Ag2V3S6Te in P-62m, N substituting for S (4-fold site), 16.7% N; v2-sregTM; near-Fermi-level density of states (DOS, window half-width ≈ 0.4 eV): 0.501 states/eV per atom
CrMnAl in I4mm; GGA-PBEsol; near-Fermi-level density of states (DOS, window half-width ≈ 0.4 eV): 0.611 states/eV per atom
Sc8CuC4 in P-1, Mg substitutional on Sc (Mg_Sc) (site 1 of 2), 1 of 16 replaced; r2SCAN meta-GGA; near-Fermi-level density of states (DOS, window half-width ≈ 0.4 eV): 0.636 states/eV per atom
ZrSn3S6Te2 in Cm, P substitutional on S (P_S) (site 2 of 4), 1 of 12 replaced; DFT-LDA; near-Fermi-level density of states (DOS, window half-width ≈ 0.4 eV): 0.259 states/eV per atom
NbVP8 in C2; r2SCAN meta-GGA; near-Fermi-level density of states (DOS, window half-width ≈ 0.4 eV): 0.425 states/eV per atom; energy of mixing ΔE_mix (reference states: VP4 and NbP4, both in space group C2/c): 15.87 meV/atom
hcp Mg in P63/mmc; DFT-LDA; near-Fermi-level density of states (DOS, window half-width ≈ 0.4 eV): 0.349 states/eV per atom
Sr2Pt3NiAl4 in C222; BEEF-vdW; near-Fermi-level density of states (DOS, window half-width ≈ 0.4 eV): 0.528 states/eV per atom
WCo in P6_3/mmc, Al substitutional on Co (Al_Co), 1 of 18 replaced; rev-vdW-DF2; near-Fermi-level density of states (DOS, window half-width ≈ 0.4 eV): 0.941 states/eV per atom
ordered Zn0.2Cd0.8S0.6Se0.4 in Immm; GGA-PBEsol; near-Fermi-level density of states (DOS, window half-width ≈ 0.4 eV): 0.221 states/eV per atom
V2W in P63/mmc; GGA-PBEsol; near-Fermi-level density of states (DOS, window half-width ≈ 0.4 eV): 0.812 states/eV per atom; isotropic shear modulus μ (Hill approximation): 101.0 GPa; E_Hill: 267.1 GPa; C11: 393.5 GPa; C12: 181.7 GPa; C13: 184.3 GPa
Zr2Ta3C5 in R-3m, O substituting for C (site 3 of 3), 6.67% O; GGA-PBEsol; near-Fermi-level density of states (DOS, window half-width ≈ 0.4 eV): 0.240 states/eV per atom
Ta2VW3 in P4/mmm; HSE06 hybrid DFT; near-Fermi-level density of states (DOS, window half-width ≈ 0.4 eV): 0.675 states/eV per atom
Si6C in I-4m2, Ge substituting for Si (site 4 of 7), 8.33% Ge; TASK; near-Fermi-level density of states (DOS, window half-width ≈ 0.4 eV): 0.022 states/eV per atom
Ba2TiNbO6 in Fm-3m, neutral Ti self-interstitial (Ti_i), 40-atom simulation cell; MGGAC; near-Fermi-level density of states (DOS, window half-width ≈ 0.4 eV): 0.233 states/eV per atom
ordered Hf0.25Zr0.5Ti1.25N in Pmm2, Sn substitutional on Ti (Sn_Ti) (site 4 of 4), 1 of 15 replaced; HSE06 hybrid DFT; near-Fermi-level density of states (DOS, window half-width ≈ 0.4 eV): 0.373 states/eV per atom
Sc4TiAl3 in P4/mmm; r2SCAN meta-GGA; near-Fermi-level density of states (DOS, window half-width ≈ 0.4 eV): 0.523 states/eV per atom; electron spin polarization in an energy window around EF: -0.97 %; largest atomic spin magnetic moment: 1.960 Bohr magnetons
ordered La2Br2.5Cl0.5 in C2/m, neutral Br vacancy defect (v_Br) (site 2 of 3), 30-atom simulation cell; HSE06 hybrid DFT; near-Fermi-level density of states (DOS, window half-width ≈ 0.4 eV): 0.360 states/eV per atom
Sr3NbFe2O9 in P-3m1, neutral Sr vacancy (site 2 of 2), 45-atom cell; GGA-PBEsol; near-Fermi-level density of states (DOS, window half-width ≈ 0.4 eV): 0.251 states/eV per atom; electron spin polarization in an energy window around EF: -20.93 %; total spin magnetic moment of the cell: 20.39 Bohr magnetons; largest atomic spin magnetic moment: 2.755 Bohr magnetons
Sr2Pd3InSn4 in P-4m2, neutral Pd vacancy defect (v_Pd) (8-fold site), 30-atom simulation cell; optB88-vdW; near-Fermi-level density of states (DOS, window half-width ≈ 0.4 eV): 0.444 states/eV per atom
WPO5 in C2/c, N substitutional on O (N_O) (site 1 of 3), 1 of 20 replaced; GGA-PBEsol; near-Fermi-level density of states (DOS, window half-width ≈ 0.4 eV): 0.387 states/eV per atom
Hf4Bi2SbAs in P-3m1; BEEF-vdW; near-Fermi-level density of states (DOS, window half-width ≈ 0.4 eV): 0.344 states/eV per atom
HfWSi in Pnma, Ni substituting for Si, 1 in 8; GGA-PBEsol; near-Fermi-level density of states (DOS, window half-width ≈ 0.4 eV): 0.395 states/eV per atom
eta2-AlCu in C2/m; GGA-PBEsol (remark: doubtful); near-Fermi-level density of states (DOS, window half-width ≈ 0.4 eV): 0.195 states/eV per atom
UAl3 in Pm-3m, In substituting for Al, 1 in 24; DFT-LDA (remark: not the ground state); near-Fermi-level density of states (DOS, window half-width ≈ 0.4 eV): 1.627 states/eV per atom; electron spin polarization in an energy window around EF: 39.46 %; total spin magnetic moment of the cell: 16.34 Bohr magnetons; largest atomic spin magnetic moment: 1.607 Bohr magnetons